Simulation summary

## Ba4Sr2AlGaO2 (I4/mmm, tetragonal)
SevenNet-l3i5 (machine-learned potential) results
remark: doubtful: the cell and its end members may not have kept one structure
energy of mixing ΔE_mix (reference states: Ba2SrAlO and Ba2SrGaO, both in space group P4/mmm): -1.525 meV atom⁻¹